Simulation summary

r2SCAN+rVV10 shifted to the HSE06 gap predicts that RbCaNdCl6 (P-31c) (remark: 4f levels left out) has a photon energy at which the direct absorption coefficient reaches 1 μm⁻¹ of 6.63 eV, a calculated absorption edge offset above Eg of 0.03 eV, a photon energy at which the direct absorption coefficient reaches 10 μm⁻¹ of 6.71 eV, an α_dir(589 nm) of 0.00 per μm and a theoretical maximum power conversion efficiency of a 0.5 μm thick solar cell from direct absorption of 0.0 %.

r2SCAN+rVV10 shifted to the HSE06 gap predicts that ordered Cs0.2Rb0.8I (R-3m) has a photon energy at which the direct absorption coefficient reaches 1 μm⁻¹ of 4.94 eV, a calculated absorption edge offset above Eg of 0.02 eV, a photon energy at which the direct absorption coefficient reaches 10 μm⁻¹ of 5.62 eV, an α_dir(589 nm) of 0.00 per μm and a theoretical maximum power conversion efficiency of a 0.5 μm thick solar cell from direct absorption of 0.0 %.

r2SCAN+rVV10 shifted to the HSE06 gap predicts that Rb2LaDyS4 (P2/m) (remark: 4f levels left out) has a photon energy at which the direct absorption coefficient reaches 1 μm⁻¹ of 3.57 eV, a calculated absorption edge offset above Eg of 0.30 eV, a photon energy at which the direct absorption coefficient reaches 10 μm⁻¹ of 3.83 eV, an α_dir(589 nm) of 0.00 per μm and a theoretical maximum power conversion efficiency of a 0.5 μm thick solar cell from direct absorption of 1.0 %.

r2SCAN shifted to the HSE06 gap predicts that Ba4La3F17 (P1) has a photon energy at which the direct absorption coefficient reaches 1 μm⁻¹ of 9.09 eV, a calculated absorption edge offset above Eg of 0.82 eV, a photon energy at which the direct absorption coefficient reaches 10 μm⁻¹ of 9.31 eV, an α_dir(589 nm) of 0.00 per μm and a theoretical maximum power conversion efficiency of a 0.5 μm thick solar cell from direct absorption of 0.0 %.

r2SCAN+rVV10 shifted to the HSE06 gap gives Cs2LiCaBr5 (Cmc2_1) a photon energy at which the direct absorption coefficient reaches 1 μm⁻¹ of 5.73 eV, a calculated absorption edge offset above Eg of 0.19 eV, a photon energy at which the direct absorption coefficient reaches 10 μm⁻¹ of 6.49 eV, an α_dir(589 nm) of 0.00 per μm and a theoretical maximum power conversion efficiency of a 0.5 μm thick solar cell from direct absorption of 0.0 %.

r2SCAN shifted to the HSE06 gap gives NbOF3 (niobium oxytrifluoride) (P2_12_12_1) a photon energy at which the direct absorption coefficient reaches 1 μm⁻¹ of 5.43 eV, a calculated absorption edge offset above Eg of 0.02 eV, a photon energy at which the direct absorption coefficient reaches 10 μm⁻¹ of 5.45 eV, an α_dir(589 nm) of 0.00 per μm and a theoretical maximum power conversion efficiency of a 0.5 μm thick solar cell from direct absorption of 0.0 %.

r2SCAN+rVV10 shifted to the HSE06 gap predicts that ZnInBr3 (P1) has a photon energy at which the direct absorption coefficient reaches 1 μm⁻¹ of 3.76 eV, a calculated absorption edge offset above Eg of 0.06 eV, a photon energy at which the direct absorption coefficient reaches 10 μm⁻¹ of 4.12 eV, an α_dir(589 nm) of 0.00 per μm and a theoretical maximum power conversion efficiency of a 0.5 μm thick solar cell from direct absorption of 0.4 %.

r2SCAN+rVV10 shifted to the HSE06 gap gives K2S2 (potassium disulfide) (P-62m) a photon energy at which the direct absorption coefficient reaches 1 μm⁻¹ of 4.12 eV, a calculated absorption edge offset above Eg of 1.55 eV, a photon energy at which the direct absorption coefficient reaches 10 μm⁻¹ of 4.86 eV, an α_dir(589 nm) of 0.00 per μm and a theoretical maximum power conversion efficiency of a 0.5 μm thick solar cell from direct absorption of 1.8 %.

r2SCAN+rVV10 shifted to the HSE06 gap predicts that RbLuMnSe3 (Cmcm) has a photon energy at which the direct absorption coefficient reaches 1 μm⁻¹ of 3.24 eV, a calculated absorption edge offset above Eg of 0.22 eV, a photon energy at which the direct absorption coefficient reaches 10 μm⁻¹ of 3.33 eV, an α_dir(589 nm) of 0.00 per μm and a theoretical maximum power conversion efficiency of a 0.5 μm thick solar cell from direct absorption of 2.6 %.

r2SCAN+rVV10 shifted to the HSE06 gap predicts that C13H12F3IN2 (P-1) has a photon energy at which the direct absorption coefficient reaches 1 μm⁻¹ of 4.43 eV, a calculated absorption edge offset above Eg of 0.05 eV, a photon energy at which the direct absorption coefficient reaches 10 μm⁻¹ of 4.53 eV, an α_dir(589 nm) of 0.00 per μm and a theoretical maximum power conversion efficiency of a 0.5 μm thick solar cell from direct absorption of 0.0 %.

r2SCAN+rVV10 shifted to the HSE06 gap predicts that Pu2H2I3Br (P3m1) has a photon energy at which the direct absorption coefficient reaches 1 μm⁻¹ of 2.90 eV, a calculated absorption edge offset above Eg of 0.14 eV, a photon energy at which the direct absorption coefficient reaches 10 μm⁻¹ of 3.01 eV, an α_dir(589 nm) of 0.00 per μm and a theoretical maximum power conversion efficiency of a 0.5 μm thick solar cell from direct absorption of 4.9 %.

r2SCAN shifted to the HSE06 gap gives TlGaSiO4 (P6_3) a photon energy at which the direct absorption coefficient reaches 1 μm⁻¹ of 5.39 eV, a calculated absorption edge offset above Eg of 0.02 eV, a photon energy at which the direct absorption coefficient reaches 10 μm⁻¹ of 5.47 eV, an α_dir(589 nm) of 0.00 per μm and a theoretical maximum power conversion efficiency of a 0.5 μm thick solar cell from direct absorption of 0.0 %.

r2SCAN+rVV10 shifted to the HSE06 gap predicts that SrAs2O4 (C2) has a photon energy at which the direct absorption coefficient reaches 1 μm⁻¹ of 5.21 eV, a calculated absorption edge offset above Eg of 0.11 eV, a photon energy at which the direct absorption coefficient reaches 10 μm⁻¹ of 5.48 eV, an α_dir(589 nm) of 0.00 per μm and a theoretical maximum power conversion efficiency of a 0.5 μm thick solar cell from direct absorption of 0.0 %.

r2SCAN shifted to the HSE06 gap gives Ba2Ge5Si3O18 (P-6) a photon energy at which the direct absorption coefficient reaches 1 μm⁻¹ of 6.09 eV, a calculated absorption edge offset above Eg of 0.75 eV, a photon energy at which the direct absorption coefficient reaches 10 μm⁻¹ of 6.71 eV, an α_dir(589 nm) of 0.00 per μm and a theoretical maximum power conversion efficiency of a 0.5 μm thick solar cell from direct absorption of 0.0 %.

r2SCAN+U shifted to the HSE06 gap predicts that Fe2O(SO4)2 (C2/m) has a photon energy at which the direct absorption coefficient reaches 1 μm⁻¹ of 3.92 eV, a calculated absorption edge offset above Eg of 0.02 eV, a photon energy at which the direct absorption coefficient reaches 10 μm⁻¹ of 4.04 eV, an α_dir(589 nm) of 0.00 per μm and a theoretical maximum power conversion efficiency of a 0.5 μm thick solar cell from direct absorption of 0.1 %.

r2SCAN+U+rVV10 shifted to the HSE06 gap gives Ra2VCl6 (P2_1/c) a photon energy at which the direct absorption coefficient reaches 1 μm⁻¹ of 4.61 eV, a calculated absorption edge offset above Eg of 0.84 eV, a photon energy at which the direct absorption coefficient reaches 10 μm⁻¹ of 6.91 eV, an α_dir(589 nm) of 0.00 per μm and a theoretical maximum power conversion efficiency of a 0.5 μm thick solar cell from direct absorption of 0.0 %.

r2SCAN shifted to the HSE06 gap gives ZrF4 (P42/m) a photon energy at which the direct absorption coefficient reaches 1 μm⁻¹ of 8.07 eV, a calculated absorption edge offset above Eg of 0.65 eV, a photon energy at which the direct absorption coefficient reaches 10 μm⁻¹ of 8.58 eV, an α_dir(589 nm) of 0.00 per μm and a theoretical maximum power conversion efficiency of a 0.5 μm thick solar cell from direct absorption of 0.0 %.

r2SCAN shifted to the HSE06 gap predicts that Na2Tl(CO3)(PO4) (P2_1/m) has a photon energy at which the direct absorption coefficient reaches 1 μm⁻¹ of 4.31 eV, a calculated absorption edge offset above Eg of 1.34 eV, a photon energy at which the direct absorption coefficient reaches 10 μm⁻¹ of 4.91 eV, an α_dir(589 nm) of 0.00 per μm and a theoretical maximum power conversion efficiency of a 0.5 μm thick solar cell from direct absorption of 0.7 %.

r2SCAN+rVV10 shifted to the HSE06 gap predicts that Cs3LiTh2S6 (C2/m) has a photon energy at which the direct absorption coefficient reaches 1 μm⁻¹ of 3.79 eV, a calculated absorption edge offset above Eg of 0.20 eV, a photon energy at which the direct absorption coefficient reaches 10 μm⁻¹ of 4.01 eV, an α_dir(589 nm) of 0.00 per μm and a theoretical maximum power conversion efficiency of a 0.5 μm thick solar cell from direct absorption of 0.4 %.

r2SCAN+rVV10 shifted to the HSE06 gap gives Rb3ScS3 (C2/m) a photon energy at which the direct absorption coefficient reaches 1 μm⁻¹ of 4.06 eV, a calculated absorption edge offset above Eg of 0.45 eV, a photon energy at which the direct absorption coefficient reaches 10 μm⁻¹ of 4.59 eV, an α_dir(589 nm) of 0.00 per μm and a theoretical maximum power conversion efficiency of a 0.5 μm thick solar cell from direct absorption of 0.1 %.

r2SCAN+rVV10 shifted to the HSE06 gap predicts that PuHICl (R3m) has a photon energy at which the direct absorption coefficient reaches 1 μm⁻¹ of 3.02 eV, a calculated absorption edge offset above Eg of 0.04 eV, a photon energy at which the direct absorption coefficient reaches 10 μm⁻¹ of 3.10 eV, an α_dir(589 nm) of 0.00 per μm and a theoretical maximum power conversion efficiency of a 0.5 μm thick solar cell from direct absorption of 3.6 %.

r2SCAN+rVV10 shifted to the HSE06 gap predicts that KCdPuBr6 (P-31c) has a photon energy at which the direct absorption coefficient reaches 1 μm⁻¹ of 5.13 eV, a calculated absorption edge offset above Eg of 1.68 eV, a photon energy at which the direct absorption coefficient reaches 10 μm⁻¹ of 5.35 eV, an α_dir(589 nm) of 0.00 per μm and a theoretical maximum power conversion efficiency of a 0.5 μm thick solar cell from direct absorption of 0.2 %.

r2SCAN shifted to the HSE06 gap gives CuSeO3 (P21/c) a photon energy at which the direct absorption coefficient reaches 1 μm⁻¹ of 3.71 eV, a calculated absorption edge offset above Eg of 0.07 eV, a photon energy at which the direct absorption coefficient reaches 10 μm⁻¹ of 3.91 eV, an α_dir(589 nm) of 0.00 per μm and a theoretical maximum power conversion efficiency of a 0.5 μm thick solar cell from direct absorption of 0.6 %.

r2SCAN+rVV10 shifted to the HSE06 gap predicts that FrTl5Cl6 (C2/m) has a photon energy at which the direct absorption coefficient reaches 1 μm⁻¹ of 3.80 eV, a calculated absorption edge offset above Eg of 0.12 eV, a photon energy at which the direct absorption coefficient reaches 10 μm⁻¹ of 4.37 eV, an α_dir(589 nm) of 0.00 per μm and a theoretical maximum power conversion efficiency of a 0.5 μm thick solar cell from direct absorption of 0.3 %.